First-principles data

gas-phase reaction BCl(NMe2)2 → BCl(NMe2) + NMe2 by a collision-limit estimate on PBE0-D3(BJ) (remark: not checked against measurements) → log10(k∞,max/s⁻¹) at 200 °C -28.8, log10(k∞,max/s⁻¹) at 300 °C -20.3, log10(k∞,max/s⁻¹) at 400 °C -14.3
gas-phase reaction Zr(NMe2)3(OAc) → Zr(NMe2)3 + OAc by a collision-limit estimate on ωB97M(2)//PBE0-D3(BJ) (remark: not checked against measurements; the functionals disagree widely) → log10(k∞,max/s⁻¹) at 200 °C -41.3, log10(k∞,max/s⁻¹) at 300 °C -30.6, log10(k∞,max/s⁻¹) at 400 °C -23.2
the gas-phase reaction Nb(OEt)5 → Nb(OEt)4 + OEt by a collision-limit estimate on r²SCAN-D4//PBE0-D3(BJ) (remark: not checked against measurements) → log10(k∞,max/s⁻¹) at 200 °C -19.9, log10(k∞,max/s⁻¹) at 300 °C -12.7, log10(k∞,max/s⁻¹) at 400 °C -7.7
gas-phase reaction VO(OH)3 → VO(OH)2 + OH by a collision-limit estimate on r²SCAN-D4//PBE0-D3(BJ) (remark: not checked against measurements) → log10(k∞,max/s⁻¹) at 200 °C -27.5, log10(k∞,max/s⁻¹) at 300 °C -19.5, log10(k∞,max/s⁻¹) at 400 °C -13.9
the gas-phase reaction SnH3(OSiMe3) → SnH3 + OSiMe3 by a collision-limit estimate on PBE0-D3(BJ) (remark: not checked against measurements) → log10(k∞,max/s⁻¹) at 200 °C -23.7, log10(k∞,max/s⁻¹) at 300 °C -16.4, log10(k∞,max/s⁻¹) at 400 °C -11.3
the gas-phase reaction SiCpCl3 → SiCpCl2 + Cl by a collision-limit estimate on r²SCAN-D4//PBE0-D3(BJ) (remark: not checked against measurements) → log10(k∞,max/s⁻¹) at 200 °C -32.3, log10(k∞,max/s⁻¹) at 300 °C -23.6, log10(k∞,max/s⁻¹) at 400 °C -17.6
the gas-phase reaction SiMe3 → SiMe2 + Me by a collision-limit estimate on PBE0-D3(BJ) (remark: not checked against measurements) → log10(k∞,max/s⁻¹) at 200 °C -12.7, log10(k∞,max/s⁻¹) at 300 °C -7.3, log10(k∞,max/s⁻¹) at 400 °C -3.5
gas-phase reaction Zr(vinyl)(NMe2)3 → Zr(NMe2)3 + vinyl by a collision-limit estimate on CCSD(T)//PBE0-D3(BJ) (remark: not checked against measurements) → log10(k∞,max/s⁻¹) at 200 °C -19.6, log10(k∞,max/s⁻¹) at 300 °C -12.9, log10(k∞,max/s⁻¹) at 400 °C -8.2
gas-phase reaction Zn(allyl)Cl → ZnCl + allyl by a collision-limit estimate on ωB97M-V//PBE0-D3(BJ) (remark: not checked against measurements) → log10(k∞,max/s⁻¹) at 200 °C -9.0, log10(k∞,max/s⁻¹) at 300 °C -4.4, log10(k∞,max/s⁻¹) at 400 °C -1.1